Compound & System & Theory & Remark & ¹⁷O quadrupolar coupling constant C_Q [MHz] \\
\hline
amorphous InGaZnO4 generated with a cooling rate of 3 K/ps & O atom (bonded to 1 Ga and 2 Zn; 2.00 Å from the defect) at interstitial H (charge +1; as a hydroxyl; nearest metals Zn at 2.4 Å, In at 2.6 Å, In at 2.7 Å, Zn at 2.9 Å and Zn at 3.0 Å) & LAK on r²SCAN geometries & such values missed their lab check; a learned potential made the glass & 4.10 \\